DFT results

Formula	Symmetry	Case	Functional	Remark	Result	measured
K2Fr4I5Br	C2/m, #12	-	HSEsol	-	theoretical bandgap energy 4.4 eV	-
strontium copper silver telluride SrCuAgTe2	I-4m2, #119	-	LDA (VWN)	doubtful: it includes the strain energy of another functional's geometry	alloy formation enthalpy from the I4/mmm parent compounds SrAg2Te2 and SrCu2Te2 36.31 meV/atom	-
W-Pt-Al compound WPtAl	P4/nmm, #129	-	EAM (force field)	-	C44 56.16 GPa; Poisson's ratio νH in the Hill approximation 0.373; speed of sound (longitudinal, polycrystalline) 3.626 km s⁻¹; isotropic aggregate VS 1.633 km s⁻¹; θD from the mean sound velocity 217.6 K	-
AuCNS	Pnnm, #58	-	DFT-HSE06	-	conduction-band effective mass 0.89 m_e	-
CaNiCuSi2	I-4m2	-	SOGGA11	-	theoretical bandgap energy 0.0 eV	-
In7As2Sb5	R3m	-0.75% uniaxial strain along [11-20]	DFT-r2SCAN	-	average volume per atom 33 Å³ per atom	-
Sc-Al-Pb compound Sc3AlPb	Pm-3m, #221	-	PET-OMAD-S (machine-learned potential)	-	speed of sound (longitudinal, polycrystalline) 4.418 km s⁻¹; isotropic aggregate VS 2.569 km s⁻¹; θD from the mean sound velocity 286.9 K	-
tantalum silicide TaSi2	P4/nmm, #129	-	mBEEF	-	formation energy per atom -0.2 eV/atom	TaSi2 (C40, P6222): formation enthalpy = -28 kcal/mol
Al3SiCN3	Pm, #6	-	DFT-HSE06	-	theoretical bandgap energy 4.8 eV	-
cesium niobium fluoride Cs2NbF4	I4/mmm, #139	-	DFT-r2SCAN	-	theoretical bandgap energy 0.0 eV	-
ReSTe	P-6m2, #187	-	rVV10	-	B0 45 GPa	-
Ir-Ag compound Ir2Ag3	R-3m, #166	-	SevenNet-l3i5 (machine-learned potential)	without LO-TO splitting	top zone-centre optical mode 161 cm^-1	-